First-principles data

We ran HSE06 on r2SCAN geometries on a Ga atom (bonded to 4 O at 1.82 to 1.94 Å) in amorphous InGaZnO$_{4}$ (quenched structure 4, no defects) (remark: such values missed their lab check; a learned potential made the glass) and found that its quadrupole coupling C_Q of ⁷¹Ga is 25.7 MHz.